| crystal | symmetry | case | method | remark | result |
|---|---|---|---|---|---|
| baddeleyite-type HfO2 | - | erbium replacing hafnium, charge state -1, free-carrier scattering neglected, defect concentration 1 × 10²⁰ cm⁻³ | r2SCAN + T-matrix and Boltzmann transport | this method missed its lab check on dopants that give free carriers; the defect's scattering is probably a little low; the host's anharmonic force constants fit less well than usual | average rate of phonon scattering by defects at 1.5 THz 0.44 ns⁻¹; average rate of phonon scattering by defects at 2 THz 1.3 ns⁻¹; average rate of phonon scattering by defects at 3 THz 6.4 ns⁻¹; average rate of phonon scattering by defects at 4 THz 16 ns⁻¹; average rate of phonon scattering by defects at 6 THz 21 ns⁻¹; average rate of phonon scattering by defects at 8 THz 47 ns⁻¹ |
| corundum-type Ga2O3 | - | arsenic replacing oxygen, defect charge +5, off-center As resembling an interstitial next to a vacancy, scattering by free carriers excluded, 1e20 defects per cm³ | r2SCAN + T-matrix and Boltzmann transport | this method missed its lab check on dopants that give free carriers; the defect's scattering is probably a little low; rough, as a distortion around the defect is nearly unstable | average rate of phonon scattering by defects at 1.5 THz 220 ns⁻¹; average rate of phonon scattering by defects at 2 THz 140 ns⁻¹; average rate of phonon scattering by defects at 3 THz 340 ns⁻¹; average rate of phonon scattering by defects at 4 THz 250 ns⁻¹; average rate of phonon scattering by defects at 6 THz 260 ns⁻¹; average rate of phonon scattering by defects at 8 THz 280 ns⁻¹ |
| 4H-SiC | - | cobalt interstitial defect, 4H polytype, charge state +1, spin S = 2/2, scattering by free carriers excluded, 1·10²⁰ defects per cm³ | r2SCAN + T-matrix and Boltzmann transport | this method missed its lab check on dopants that give free carriers; the defect's scattering is probably a little low; leaves out scattering by the defect's spin or reorientation | average rate of phonon scattering by defects at 2 THz 0.41 ns⁻¹; average rate of phonon scattering by defects at 3 THz 3.0 ns⁻¹; average rate of phonon scattering by defects at 4 THz 22 ns⁻¹; average rate of phonon scattering by defects at 6 THz 210 ns⁻¹; average rate of phonon scattering by defects at 8 THz 80 ns⁻¹; average rate of phonon scattering by defects at 12 THz 110 ns⁻¹ |
| GaInZnO4 | R3m | antimony replacing zinc, ordered host, 1×10²⁰ defects per cm³ in charge state +1, excluding free-carrier scattering | HSE06 (partly with r2SCAN force constants) + T-matrix and Boltzmann transport | the same calculation in r2SCAN missed its lab check on dopants that give free carriers; the defect's scattering is probably a little low; the real, disordered material conducts heat much less well | average rate of phonon scattering by defects at 0.5 THz 0.89 ns⁻¹; average rate of phonon scattering by defects at 1 THz 33 ns⁻¹; average rate of phonon scattering by defects at 2 THz 170 ns⁻¹ |
| zinc-blende ZnSe | F-43m | carbon replacing zinc, charge q = 0, n_def = 1×10²⁰ cm⁻³ | r2SCAN + T-matrix and Boltzmann transport | this method missed its lab check | average rate of phonon scattering by defects at 0.5 THz 0.57 ns⁻¹; average rate of phonon scattering by defects at 1 THz 20 ns⁻¹; average rate of phonon scattering by defects at 1.5 THz 100 ns⁻¹; average rate of phonon scattering by defects at 2 THz 43 ns⁻¹; average rate of phonon scattering by defects at 3 THz 53 ns⁻¹ |
| zinc-blende InAs | F-43m | vanadium replacing indium, 1×10^20 uncharged defects per cm³, each with 2 unpaired electrons | HSE06 (partly with r2SCAN force constants) + T-matrix and Boltzmann transport | the same calculation in r2SCAN missed its lab check; leaves out scattering by the defect's spin or reorientation | average rate of phonon scattering by defects at 0.5 THz 0.055 ns⁻¹; average rate of phonon scattering by defects at 1 THz 1.4 ns⁻¹; average rate of phonon scattering by defects at 1.5 THz 13 ns⁻¹; average rate of phonon scattering by defects at 2 THz 50 ns⁻¹ |